Compound & Symmetry & Case & Theory & Remark & Result \\
\hline
Al3B3N3SbP2 & P31m & +1.5% biaxial strain in the (0001) plane & evGW0@PBEsol & - & optical absorption threshold at 10 per micron 3.287 eV; reflectance (589 nm) 24.09 %; n at 589 nm 2.927; extinction coefficient κ (λ = 589 nm) 0.048; n at 193 nm 2.481; extinction coefficient κ (λ = 193 nm) 1.668 \\
V$_2$WTaS$_8$ & P3m1, #156 & - & DFT-PBEsol & doubtful: it includes the strain energy of another functional's geometry & formation enthalpy -1.04 eV per atom \\